First-principles data

| compound | symmetry | case | theory | isotropic average of the lattice thermal conductivity at 300 K at the r2SCAN level [W m⁻¹ K⁻¹] | lowest principal lattice thermal conductivity at 300 K from the phonon Boltzmann equation with r2SCAN force constants [W m⁻¹ K⁻¹] | ratio of κL in the most conductive direction to that in the least conductive at 300 K (Boltzmann transport, r²SCAN) | ⟨Γ/ω⟩ (phonon BTE, r2SCAN, 300 K) [%] | wave-like tunneling fraction of the lattice thermal conductivity at 300 K from the Boltzmann transport equation with r2SCAN [%] |
|---|---|---|---|---|---|---|---|---|
| Ga2HfO5 | C2/m | temperature: 300 | Boltzmann equation in r2SCAN | 7.9 | 3.75 | 3.54 | 1.79 | 4.43 |